DFT results

DFT (r2SCAN) gives YMg5Au2 intermetallic (Immm, No. 71) a B_0 of 61 GPa.
r²SCAN+U predicts that the gold vanadium oxide AuV2O6 (P-1, No. 2) has a B_0 of 43 GPa.
DFT (r2SCAN) gives the barium lanthanum indium oxide Ba3LaInO6 (R-3c, No. 167) a B_0 of 90 GPa.
DFT (r2SCAN) gives Ba4Mg3 intermetallic (I4/mmm, No. 139) a B_0 of 13 GPa.
DFT (r2SCAN) predicts that the tin vanadium oxide SnV2O6 (C2/m, No. 12) has a B_0 of 184 GPa.
DFT (r2SCAN) gives YMg2Zn intermetallic (Cmcm, No. 63) a B_0 of 53 GPa.
r²SCAN+rVV10 predicts that GaSnON (Pca2_1, No. 29) has a B_0 of 45 GPa.
DFT (r2SCAN) predicts that Cd2Ge7O16 (P-4b2) has a B_0 of 131 GPa.